| formula | symmetry | theory | ΔE_mix vs. I-42d AgInTe2 and I-42d AgInSe2 [meV per atom] |
|---|---|---|---|
| Ag2In2Te3Se | C2 | OFR2 | 5.759 |